{"compound": "Zr2PdSi2", "space_group": "Immm", "system": "at 4.5 GPa", "method": "CHGNet 0.3.0 (machine-learned potential)", "atomic volume [Å³ per atom]": 17}
{"compound": "HfW2S8", "space_group": "P-3m1", "method": "MS0", "remark": "doubtful: it includes the strain energy of another functional's geometry", "formation energy per atom [eV/atom]": -0.4}